epsilon-Fe5Al8; DFT-r2SCAN; volumetric mass density: 4.82 g/cm3; E_compound − E_competing phases: 44 meV per atom; atomisation energy per atom: 4.22 eV atom⁻¹; Fermi-level density of states: 0.39 per eV per atom